DFT results

NaPuWO4(SeO4) (I-4)
functional: DFT-r2SCAN
volume: 13.2 Å³/atom